Calculated properties

- hexagonal InPt₂Gd in P6₃/mmc: HSE06 DOS within ~0.2 eV of EF 0.430 states/eV per atom, spin polarisation near the Fermi level 7.02 %, largest atomic spin magnetic moment 7.124 Bohr magnetons
- rhombohedral Mo₃Ta₄ in R3m: HSE06 DOS within ~0.2 eV of EF 0.711 states/eV per atom
- L12 Pt₃Zr (111) surface, 4.6 Å film: vdW-DF-cx DOS within ~0.2 eV of EF 0.951 states/eV per atom
- tetragonal GaRh₂YSi (100) surface in P4/nmm, 4.1 Å film: AM05 DOS within ~0.2 eV of EF 0.458 states/eV per atom
- cubic RhCa₂ (111) surface in Fm3̄m, 11.8 Å film: PBEsol DOS within ~0.2 eV of EF 0.863 states/eV per atom
- CoNiZnGe in F-43m: HSE06 DOS within ~0.2 eV of EF 0.206 states/eV per atom, spin polarisation near the Fermi level 6.93 %, largest atomic spin magnetic moment 1.647 Bohr magnetons
- tetragonal CuZr₄Sc (110) surface in P4/mmm, 8.9 Å film: HSE06 DOS within ~0.2 eV of EF 1.037 states/eV per atom
- rhombohedral Ga₄CuNi₂Y (112̄0) surface in R3̄m, 8.1 Å film: HSEsol (remark: doubtful) DOS within ~0.2 eV of EF 0.291 states/eV per atom
- rhombohedral AuPd₂RhMg₄ (112̄0) surface in R3̄m, 6.7 Å film: HSE06 (remark: doubtful) DOS within ~0.2 eV of EF 0.336 states/eV per atom
- cubic GaRuCrV in F4̄3m: WC (remark: doubtful) DOS within ~0.2 eV of EF 0.679 states/eV per atom, mean Fermi speed 2.266 10⁵ m/s, spin polarisation near the Fermi level -88.25 %, largest atomic spin magnetic moment 2.340 Bohr magnetons
- RhCoPt2 in R-3m, (11-20) surface, 6.7 Å film: r2SCAN DOS within ~0.2 eV of EF 0.897 states/eV per atom, spin polarisation near the Fermi level -33.64 %, largest atomic spin magnetic moment 2.257 Bohr magnetons
- AlGaAu₂Ca, (100) thin film, about 8 Å thick, with In for the outermost Al: r2SCAN DOS within ~0.2 eV of EF 0.512 states/eV per atom
- tetragonal Co₃MoTi₄ (110) surface in P4/mmm, 8.5 Å film: vdW-DF-C09 DOS within ~0.2 eV of EF 0.849 states/eV per atom
- Cu4MnSe4 in I-42m, (001) surface, 11.1 Å film: BLYP DOS within ~0.2 eV of EF 0.443 states/eV per atom, spin polarisation near the Fermi level 88.70 %, largest atomic spin magnetic moment 3.499 Bohr magnetons
- hcp aluminum (101̄1) surface in P6₃/mmc, 19.6 Å film: BLYP DOS within ~0.2 eV of EF 0.397 states/eV per atom
- rhombohedral CuCo in R3̄m: PBEsol DOS within ~0.2 eV of EF 0.618 states/eV per atom, mean Fermi speed 4.390 10⁵ m/s, spin polarisation near the Fermi level -47.15 %, GH 88.71 GPa, VRH-averaged elastic modulus E 232.2 GPa, elastic stiffness c11 372.6 GPa
- VCo3Ni4 in I4/mmm, (100) surface, 3.4 Å film: r2SCAN (remark: doubtful) DOS within ~0.2 eV of EF 0.932 states/eV per atom, spin polarisation near the Fermi level -52.84 %, largest atomic spin magnetic moment 2.124 Bohr magnetons
- monoclinic SnNbS₂Se₂ in C2/m: r2SCAN+D3(BJ) DOS within ~0.2 eV of EF 0.416 states/eV per atom
- rhombohedral Mo₂W₂Ta (0001) surface in R3̄m, 9.1 Å film: PBEsol DOS within ~0.2 eV of EF 0.875 states/eV per atom
- rhombohedral ordered In₀.₅Ga₀.₅As (112̄0) surface in R3̄m, 3.9 Å film: r2SCAN (remark: doubtful) DOS within ~0.2 eV of EF 0.225 states/eV per atom
- tetragonal AlCoY₂ (110) surface in P4/mmm, 7.2 Å film: HSE06 DOS within ~0.2 eV of EF 0.516 states/eV per atom, spin polarisation near the Fermi level 11.41 %, largest atomic spin magnetic moment 1.848 Bohr magnetons
- B2 ScPt in Pm-3m: r2SCAN DOS within ~0.2 eV of EF 0.521 states/eV per atom, mean Fermi speed 8.398 10⁵ m/s
- orthorhombic Ge₃C₂ in Imm2: HSE06 DOS within ~0.2 eV of EF 0.028 states/eV per atom
- Nb4AgSnC2 in P-6m2, (11-20) surface, 4.8 Å film: LDA DOS within ~0.2 eV of EF 0.730 states/eV per atom
- tetragonal Al₂Ru₃TaTi₄ in P4mm: PBEsol DOS within ~0.2 eV of EF 0.943 states/eV per atom, GH 67.07 GPa, VRH-averaged elastic modulus E 177.6 GPa, elastic stiffness c11 315.8 GPa, elastic stiffness c12 102.2 GPa, elastic stiffness c13 143.4 GPa
- trigonal NiPdFeMn (112̄0) surface in P3m1, 5.1 Å film: PBEsol DOS within ~0.2 eV of EF 1.036 states/eV per atom, spin polarisation near the Fermi level -10.44 %, largest atomic spin magnetic moment 3.650 Bohr magnetons
- BaPt2Zn2 in I4/mmm, (100) surface, 4.3 Å film: HSE12s DOS within ~0.2 eV of EF 0.442 states/eV per atom
- tetragonal Pd₄Ti (001) surface in I4/m, 3.8 Å film: HSE06 DOS within ~0.2 eV of EF 0.613 states/eV per atom
- tetragonal RuTaHf₂ (110) surface in P4/mmm, 11.3 Å film: r2SCAN+SOC DOS within ~0.2 eV of EF 0.853 states/eV per atom
- orthorhombic Co₃IrRu (010) surface in Imm2, 5.3 Å film: r2SCAN DOS within ~0.2 eV of EF 1.036 states/eV per atom, spin polarisation near the Fermi level -14.37 %, largest atomic spin magnetic moment 2.063 Bohr magnetons
- orthorhombic MoZrGe (010) surface in Pnma, 7.1 Å film: WC DOS within ~0.2 eV of EF 0.617 states/eV per atom
- Ta₃Hf₂, (001) thin film, about 9 Å thick ({433} on the underlying cubic axes), with Zr for the outermost Hf: vdW-DF3-opt1 DOS within ~0.2 eV of EF 1.197 states/eV per atom